RPBE on rescaled r2SCAN geometries gives the substitutional-interstitial Al-H pair (Al on the Cu site) in Cu (Fm-3m) (supercell of 108 sites, pair distance 3.14 Å, 3 shared host neighbours, H with 6 neighbouring Cu) (remark: not checked against measurements) a binding energy (positive for attraction) of -0.008 eV. RPBE on rescaled r2SCAN geometries predicts that the substitutional-interstitial W-N pair (W on the Al site) in Al (Fm-3m) (cell with 108 lattice sites, defect–defect distance 4.29 Å, 1 bridging host atom, N 4-fold coordinated to Al) (remark: not checked against measurements; takes r2SCAN's k-mesh correction, which is too large for this functional; the interaction reaches far, so further shells and periodic images may matter; may not be converged with the k-mesh) has a binding energy (positive for attraction) of 0.152 eV. RPBE on r2SCAN+rVV10 geometries gives a single Ag adatom on suspended single-layer 1H-MoS2 in which one vertical S pair is replaced by O (remark: the same calculation in r2SCAN+rVV10 missed its lab check) a binding strength at the deepest site, measured from the isolated atom (positive if bound) of 0.09 eV, a transition-state energy relative to the isolated atom, for passage through the sheet of 6.44 eV, an energy of the most strongly bound site measured from the adatom state on the pristine sheet of 0.07 eV and an energy of the penetration transition state referenced to the adatom on the pristine sheet of 6.59 eV. HSE06+rVV10 on r2SCAN+rVV10 geometries gives one magnesium atom on an unsupported 1T-phase HfS2 monolayer with one sulfur vacancy on the upper side (remark: the same calculation in r2SCAN+rVV10 missed its lab check) a binding strength at the deepest site, measured from the isolated atom (positive if bound) of 1.75 eV and an energy of the most strongly bound site measured from the adatom state on the pristine sheet of -0.56 eV. rev-vdW-DF2 on r2SCAN+rVV10 geometries gives one V atom on free-standing graphene with a four-atom hole (one C and its three neighbours) whose 6 rim atoms each carry one H (remark: the same calculation in r2SCAN+rVV10 missed its lab check) a binding strength at the deepest site, measured from the isolated atom (positive if bound) of 2.73 eV and an energy of the most strongly bound site measured from the adatom state on the pristine sheet of -1.46 eV. PBEsol on rescaled r2SCAN geometries gives the substitutional Pt-Pt pair on Ni sites in Ni1 Si1 (Pnma) (structure type: MnP, supercell: 96 sites, pair distance: 3.88 Å, site-to-site distance: 3.85 Å, shared host neighbors: 2) (remark: not checked against measurements) a binding energy (positive for attraction) of -0.018 eV. rev-vdW-DF2 on r2SCAN+rVV10 geometries predicts that Mg single atom + V_S(top) + V_S(bottom), nearest pair, in free-standing 1T-ZrS2 monolayer (remark: the same calculation in r2SCAN+rVV10 missed its lab check; the empty opening is metastable) has a binding strength at the deepest site, measured from the isolated atom (positive if bound) of 1.51 eV, a transition-state energy relative to the isolated atom, for passage through the sheet of -0.12 eV, an energy of the most strongly bound site measured from the adatom state on the pristine sheet of 0.20 eV and an energy of the penetration transition state referenced to the adatom on the pristine sheet of 1.60 eV. r2SCAN+rVV10 gives one Fe adatom on a free-standing one-layer h-BN sheet with a single B vacancy whose 3 rim atoms are O in place of the host atoms (remark: this method missed its lab check) a binding strength at the deepest site, measured from the isolated atom (positive if bound) of 0.74 eV, a transition-state energy relative to the isolated atom, for passage through the sheet of 1.42 eV, an energy of the Fe atom at its global minimum site, bulk Fe as reference of 4.14 eV, an ETS for penetration vs. bulk Fe of 6.30 eV, an energy of the most strongly bound site measured from the adatom state on the pristine sheet of -0.35 eV and an energy of the penetration transition state referenced to the adatom on the pristine sheet of 1.81 eV. RPBE on r2SCAN+rVV10 geometries predicts that one Zn atom on free-standing pristine monolayer 1H-MoSe2 (remark: the same calculation in r2SCAN+rVV10 missed its lab check) has a binding strength at the deepest site, measured from the isolated atom (positive if bound) of -0.14 eV and a transition-state energy relative to the isolated atom, for passage through the sheet of 4.16 eV. r2SCAN+rVV10 predicts that one rhodium atom on an unsupported 1T-phase PtSe2 monolayer with one selenium vacancy on the upper side (remark: this method missed its lab check; a lower state that displaces an atom of the sheet isn't counted) has a binding strength at the deepest site, measured from the isolated atom (positive if bound) of 5.01 eV, an energy of the Rh atom at its global minimum site, bulk Rh as reference of 0.78 eV and an energy of the most strongly bound site measured from the adatom state on the pristine sheet of -2.07 eV. RPBE on r2SCAN+rVV10 geometries gives a lone Cu atom on free-standing graphene with a single C vacancy, strained by +6% biaxially (remark: the same calculation in r2SCAN+rVV10 missed its lab check) a binding strength at the deepest site, measured from the isolated atom (positive if bound) of 4.44 eV, a transition-state energy relative to the isolated atom, for passage through the sheet of -4.14 eV, an energy of the most strongly bound site measured from the adatom state on the pristine sheet of -4.29 eV and an energy of the penetration transition state referenced to the adatom on the pristine sheet of -3.99 eV. HSE06+rVV10 on r2SCAN+rVV10 geometries gives one Y atom on free-standing monolayer h-BN with a six-atom hole (one ring) whose 6 rim atoms each carry one H (remark: the same calculation in r2SCAN+rVV10 missed its lab check) a binding strength at the deepest site, measured from the isolated atom (positive if bound) of 0.88 eV, a transition-state energy relative to the isolated atom, for passage through the sheet of -0.12 eV, an energy of the most strongly bound site measured from the adatom state on the pristine sheet of -0.36 eV and an energy of the penetration transition state referenced to the adatom on the pristine sheet of 0.40 eV. HSE06+rVV10 on r2SCAN+rVV10 geometries predicts that single Cr atom on freestanding 1H-phase MoS2 monolayer with both S atoms removed from each of two neighbouring columns (remark: the same calculation in r2SCAN+rVV10 missed its lab check) has a binding strength at the deepest site, measured from the isolated atom (positive if bound) of 3.19 eV, a transition-state energy relative to the isolated atom, for passage through the sheet of -0.76 eV, an energy of the most strongly bound site measured from the adatom state on the pristine sheet of -1.98 eV and an energy of the penetration transition state referenced to the adatom on the pristine sheet of 0.45 eV. r2SCAN+rVV10 gives Al adatom on suspended graphene with a 5-7 tilt grain boundary (misorientation angle 21.8°) (remark: this method missed its lab check) a binding strength at the deepest site, measured from the isolated atom (positive if bound) of 1.84 eV, a transition-state energy relative to the isolated atom, for passage through the sheet of 3.39 eV, an energy of the Al atom at its global minimum site, bulk Al as reference of 1.90 eV, an ETS for penetration vs. bulk Al of 7.12 eV, an energy of the most strongly bound site measured from the adatom state on the pristine sheet of -0.76 eV and an energy of the penetration transition state referenced to the adatom on the pristine sheet of 4.46 eV. HSE06+rVV10 on r2SCAN+rVV10 geometries predicts that one Ti atom on free-standing pristine monolayer 1T-PtSe2 (remark: the same calculation in r2SCAN+rVV10 missed its lab check) has a binding strength at the deepest site, measured from the isolated atom (positive if bound) of 5.17 eV. HSE06+rVV10 on r2SCAN+rVV10 geometries gives a single Sn adatom on suspended single-layer 1H-MoS2 in which one vertical S pair is replaced by O (remark: the same calculation in r2SCAN+rVV10 missed its lab check) a binding strength at the deepest site, measured from the isolated atom (positive if bound) of 1.35 eV, a transition-state energy relative to the isolated atom, for passage through the sheet of 3.39 eV, an energy of the most strongly bound site measured from the adatom state on the pristine sheet of -0.20 eV and an energy of the penetration transition state referenced to the adatom on the pristine sheet of 4.55 eV. rev-vdW-DF2 on r2SCAN+rVV10 geometries gives one iridium atom on a suspended hexagonal BN single layer containing a double vacancy (remark: the same calculation in r2SCAN+rVV10 missed its lab check) a binding strength at the deepest site, measured from the isolated atom (positive if bound) of 9.35 eV, a transition-state energy relative to the isolated atom, for passage through the sheet of -8.61 eV, an energy of the most strongly bound site measured from the adatom state on the pristine sheet of -8.36 eV and an energy of the penetration transition state referenced to the adatom on the pristine sheet of -7.62 eV. rev-vdW-DF2 on r2SCAN+rVV10 geometries predicts that single tantalum adatom on an unsupported perfect monolayer of h-BN (remark: the same calculation in r2SCAN+rVV10 missed its lab check) has a binding strength at the deepest site, measured from the isolated atom (positive if bound) of 0.67 eV and a transition-state energy relative to the isolated atom, for passage through the sheet of 2.77 eV. r2SCAN+rVV10 predicts that Bi single atom + V_Te(top) + V_Te(bottom), same column, in free-standing 1H-MoTe2 monolayer (remark: this method missed its lab check) has a binding strength at the deepest site, measured from the isolated atom (positive if bound) of 2.71 eV, a transition-state energy relative to the isolated atom, for passage through the sheet of -2.03 eV, an energy of the Bi atom at its global minimum site, bulk Bi as reference of -0.16 eV, an ETS for penetration vs. bulk Bi of 0.52 eV, an energy of the most strongly bound site measured from the adatom state on the pristine sheet of -2.34 eV and an energy of the penetration transition state referenced to the adatom on the pristine sheet of -1.66 eV. rev-vdW-DF2 on r2SCAN+rVV10 geometries predicts that one In atom on substrate-free monolayer 1H-MoS2 with a Mo-centred vacancy complex that includes all six S neighbours, three from each face (remark: the same calculation in r2SCAN+rVV10 missed its lab check; the empty opening is metastable) has a binding strength at the deepest site, measured from the isolated atom (positive if bound) of 6.09 eV and an energy of the most strongly bound site measured from the adatom state on the pristine sheet of -4.82 eV. r²SCAN predicts that interstitial C paired with interstitial H in Ir (Fm-3m) (supercell with 108 lattice sites) (remark: not checked against measurements) has an Eb of the most stable configuration found (Eb > 0 for attraction) of -0.019 eV. r2SCAN+rVV10 gives single Co atom on freestanding monolayer 1H-WS2 with one W and three adjacent S atoms removed from the upper face (remark: this method missed its lab check) a binding strength at the deepest site, measured from the isolated atom (positive if bound) of 5.26 eV, a transition-state energy relative to the isolated atom, for passage through the sheet of -5.23 eV, an energy of the Co atom at its global minimum site, bulk Co as reference of -0.37 eV, an ETS for penetration vs. bulk Co of -0.33 eV, an energy of the most strongly bound site measured from the adatom state on the pristine sheet of -3.12 eV and an energy of the penetration transition state referenced to the adatom on the pristine sheet of -3.08 eV. HSE06+rVV10 on r2SCAN+rVV10 geometries predicts that one Cr atom on free-standing monolayer h-BN with a six-atom hole (one ring) whose 6 rim atoms each carry one H (remark: the same calculation in r2SCAN+rVV10 missed its lab check) has a binding strength at the deepest site, measured from the isolated atom (positive if bound) of 0.23 eV, a transition-state energy relative to the isolated atom, for passage through the sheet of 0.96 eV, an energy of the most strongly bound site measured from the adatom state on the pristine sheet of -0.04 eV and an energy of the penetration transition state referenced to the adatom on the pristine sheet of 1.15 eV. RPBE on rescaled r2SCAN geometries gives the substitutional Mn-Mn pair on Co sites in Co (Fm-3m) (108-site supercell, 2.60 Å apart, on lattice sites 2.48 Å apart, sharing 4 host neighbours, parallel moments) (remark: the same calculation in r2SCAN missed its lab check on indium's pairs in Cu and Ag) a binding energy (positive for attraction) of -0.053 eV. rev-vdW-DF2 on r2SCAN+rVV10 geometries gives Y adatom on a free-standing 1H-WS2 monolayer with a nearest-neighbour S divacancy in the top layer (remark: the same calculation in r2SCAN+rVV10 missed its lab check) a binding strength at the deepest site, measured from the isolated atom (positive if bound) of 5.31 eV, a transition-state energy relative to the isolated atom, for passage through the sheet of 0.38 eV, an energy of the most strongly bound site measured from the adatom state on the pristine sheet of -3.38 eV and an energy of the penetration transition state referenced to the adatom on the pristine sheet of 2.31 eV. rev-vdW-DF2 on r2SCAN+rVV10 geometries predicts that one In atom on free-standing monolayer h-BN with a divacancy (remark: the same calculation in r2SCAN+rVV10 missed its lab check) has a binding strength at the deepest site, measured from the isolated atom (positive if bound) of 4.64 eV, a transition-state energy relative to the isolated atom, for passage through the sheet of -4.13 eV, an energy of the most strongly bound site measured from the adatom state on the pristine sheet of -4.35 eV and an energy of the penetration transition state referenced to the adatom on the pristine sheet of -3.84 eV. HSE06+rVV10 on r2SCAN+rVV10 geometries gives isolated Bi atom on a suspended pristine 1H-WS2 monolayer (remark: the same calculation in r2SCAN+rVV10 missed its lab check) a binding strength at the deepest site, measured from the isolated atom (positive if bound) of 0.32 eV and a transition-state energy relative to the isolated atom, for passage through the sheet of 8.20 eV. RPBE on r2SCAN+rVV10 geometries gives single Co atom on freestanding monolayer 1H-WSe2 with one W and three adjacent Se atoms removed from the upper face (remark: the same calculation in r2SCAN+rVV10 missed its lab check) a binding strength at the deepest site, measured from the isolated atom (positive if bound) of 4.55 eV, a transition-state energy relative to the isolated atom, for passage through the sheet of -4.51 eV, an energy of the most strongly bound site measured from the adatom state on the pristine sheet of -3.25 eV and an energy of the penetration transition state referenced to the adatom on the pristine sheet of -3.21 eV. rev-vdW-DF2 on r2SCAN+rVV10 geometries predicts that Ag single atom + V_S(top) + V_S(bottom), nearest pair, in free-standing 1T-ZrS2 monolayer (remark: the same calculation in r2SCAN+rVV10 missed its lab check; the empty opening is metastable) has a binding strength at the deepest site, measured from the isolated atom (positive if bound) of 2.76 eV, a transition-state energy relative to the isolated atom, for passage through the sheet of -1.47 eV, an energy of the most strongly bound site measured from the adatom state on the pristine sheet of -1.28 eV and an energy of the penetration transition state referenced to the adatom on the pristine sheet of 0.02 eV. r2SCAN+rVV10 gives Ru single atom + V_S(top) + V_S(bottom), same column, in free-standing 1H-MoS2 monolayer (remark: this method missed its lab check) a binding strength at the deepest site, measured from the isolated atom (positive if bound) of 4.72 eV, a transition-state energy relative to the isolated atom, for passage through the sheet of -1.98 eV, an energy of the Ru atom at its global minimum site, bulk Ru as reference of 1.96 eV, an ETS for penetration vs. bulk Ru of 4.69 eV, an energy of the most strongly bound site measured from the adatom state on the pristine sheet of -1.87 eV and an energy of the penetration transition state referenced to the adatom on the pristine sheet of 0.87 eV. r2SCAN+rVV10 gives the system of one H atom and an unsupported 1H-WS2 monolayer with one vacant S site in its upper face (remark: barely checked against measurements) an energy released on binding the free atom at its most stable site of 2.50 eV and an energy relative to ½ H2 (at its deepest site) of -0.17 eV. HSE06+rVV10 on r2SCAN+rVV10 geometries predicts that one Re atom on substrate-free monolayer 1H-MoS2 with a Mo-centred vacancy complex that includes all six S neighbours, three from each face (remark: the same calculation in r2SCAN+rVV10 missed its lab check; includes a lasting relaxation of the sheet; the empty opening is metastable; a second code binds it more weakly; a lower state that displaces an atom of the sheet isn't counted) has a binding strength at the deepest site, measured from the isolated atom (positive if bound) of 7.29 eV.